hexagonal cadmium(II) selenide, neutral V_Se defect
functional: r²SCAN+rVV10
net moment change per monovacancy (ΔM_vac): 0.00 μB

TiIr3Al2 (P4/mmm), (116) surface
functional: r²SCAN
surface energy γ: 2.52 J/m2

MgPt₅P (magnesium platinum phosphide) (P4/mmm, No. 123)
functional: r²SCAN
modulus of elasticity in shear: 82 GPa
E: 220 GPa

W₂B₃ (tungsten boride) (Imm2, No. 44)
functional: r²SCAN
E_surf for the lowest-energy termination of the most easily formed face in the B-rich limit: 1.83 J/m2
electron work function for the energetically most favorable surface orientation and termination in the boron-rich limit: 4.45 eV

(110)-oriented magnesium polonide surface (F4̄3m, No. 216)
functional: r²SCAN+rVV10
surface energy γ: 0.39 J/m2

Zr3SnN (Cmcm)
functional: r²SCAN
total magnetic moment per atom: 0.00 μB per atom

PbSb2O6-type strontium metaantimonate (P3̄1m, No. 162)
functional: r²SCAN
calculated density: 5.42 g/cm^3
energy relative to competing phases: -104 meV atom⁻¹
atomisation energy per atom: 4.74 eV per atom

Y₃BiS₆ (yttrium bismuth sulfide) (P2₁/m, No. 11), (101̄) surface plane
functional: r²SCAN
surface energy γ: 0.52 J/m2

Bi₈InIr₇O₃₂ (bismuth indium iridium oxide) (P1, No. 1)
functional: r²SCANh
theoretical energy band gap: 0.00 eV

HfTiInN (hafnium titanium indium nitride) (P3̄m1, No. 164), (101̄1) surface plane
functional: r²SCAN
work function φ: 3.92 eV

(100)-oriented ordered In₀.₅Al₀.₅N surface (Pna2₁, No. 33)
functional: band alignment in G0W0 (on r²SCAN's bands)
G₀W₀ ionization energy (IE) of the lowest-energy facet: 6.89 eV
G0W0 electron affinity: 3.78 eV

LiTCB (P4̄3m, No. 215)
functional: r²SCAN+rVV10
K_0: 32 GPa

AgPS (Pnma, No. 62), Niᵢ defect
functional: the study of a defect (r²SCAN, against HSE06's band edges)
defect formation energy at mid-gap under the most favorable growth conditions: 1.34 eV
interstitial E_f at E_F = E_g/2 (elemental chemical potential): 0.21 eV

MgGa₂SnAs₄ (magnesium gallium tin arsenide) (I4̄2m, No. 121), (102) surface plane
functional: RPBE
E_ads(H) from RPBE: -0.03 eV

VSi2 (Fddd)
functional: r²SCAN with the RPA's correction
average vacancy-set energy with RPA correction: 1.48 eV

AgHg₂AlS₄ (silver mercury aluminum sulfide) (I4̄2m, No. 121), Cuᵢ defect
functional: a hydrogen-like model (on r²SCAN's band mass)
remark: a hydrogen-like estimate
depth of the donor charge transition level from the CBM: 0.01 eV
trap depth of the deepest defect level, relative to the nearest band edge: 0.01 eV

(110)-oriented silver indium ditelluride chalcopyrite surface
functional: r²SCAN+rVV10
depth of the conduction band minimum below the vacuum level in semilocal DFT: 4.47 eV
depth of the valence band maximum below the vacuum level in semilocal DFT: 5.15 eV

Ca2HfO4 (Pbca), (110) surface
functional: r²SCAN
surface energy γ: 1.29 J/m2

C49 TiSi2 (Cmcm)
functional: LDA
heat of formation: -0.67 eV per atom
measured: TiSi2 (orthorhombic, Fddd): formation enthalpy -42.9 kcal/mol, or -0.62 eV/atom

Ti-W-Ni compound TiWNi₆ (P6̄m2, No. 187), (0001) surface plane
functional: r²SCAN
remark: on the TiNi3 side of (0001), O next to Ti, H to Ni and Ti
E_a(H₂O* dissociation, r2SCAN): 0.40 eV
transition-state energy E_TS for dissociative adsorption of H₂O (r²SCAN): -0.495 eV

BaB₂S₄ (Cc, No. 9)
functional: HSE
theoretical minimum direct energy gap: 3.69 eV

RhCd₁₂As₂₃ (rhodium cadmium arsenide) (P1, No. 1)
functional: HSE
theoretical energy band gap: 0.87 eV

Ag16BiAl15Se8S24 (P1), (1-10) surface
functional: r²SCAN
surface energy γ: 0.51 J/m2

Zn7Sn8BiAs16 (I-4)
functional: HSEsol
theoretical energy band gap: 0.00 eV

ordered GaSb₀.₇₅As₀.₂₅ (P4̄3m, No. 215)
functional: r²SCAN+rVV10
K_0: 59 GPa

Ta₂W₂O₁₁ (tantalum tungsten oxide) (R3̄m, No. 166)
functional: r²SCAN+rVV10
theoretical minimum direct energy gap: 3.36 eV

GaSiO3 (C2/c), (100) surface, against: Si
functional: band alignment (HSE06, as a correction to r²SCAN+rVV10)
CBO vs Si (HSE06, most stable facet): 2.56 eV
HSE06 valence band offset E_v(Si) − E_v(material) for the most stable surface: 0.54 eV
lowest barrier to carrier injection from silicon with the HSE06 hybrid functional: 0.54 eV

(010)-oriented orthorhombic strontium tin oxide surface (Pnma, No. 62)
functional: r²SCAN+rVV10
surface energy γ: 1.51 J/m2

MgGeTeO₆ (P3̄1c, No. 163)
functional: r²SCAN
calculated density: 5.49 g/cm^3
energy relative to competing phases: -5 meV atom⁻¹
atomisation energy per atom: 4.55 eV per atom

Mg₈FeIr₇F₄₈ (magnesium iron iridium fluoride) (R3̄, No. 148)
functional: r²SCAN
modulus of elasticity in shear: 26 GPa
E: 61 GPa

(100)-oriented A15 V₃As surface (Pm3̄n, No. 223)
functional: GGA-PBEsol
work function φ: 3.95 eV

RbTaB2O6 (Pmn21)
functional: r²SCAN
position of the hole polaron level relative to the valence band edge: 2.77 eV
hole self-trapping energy: 1.11 eV